HSE06 predicts that the Sc–Cu complex (Sc_Hf–Cu_i) in baddeleyite-type HfO2 (charge +1, spin 1/2, about C1 symmetry, nucleus: Sc with 7 O at 2.05 to 2.33 Å and 1 Cu at 2.51 Å, part of the defect, 2.51 Å from the atom with the most spin) (remark: transition-metal guests' couplings missed their lab check) has an A(⁴⁵Sc) principal value of smallest magnitude of -4.36 MHz, a principal ⁴⁵Sc hyperfine coupling constant (second largest in magnitude) of -5.24 MHz, an eigenvalue of the hyperfine matrix A(⁴⁵Sc) with the largest absolute value of -5.46 MHz and a core spin-polarisation part of the isotropic HFCC of scandium-45 of 0.52 MHz.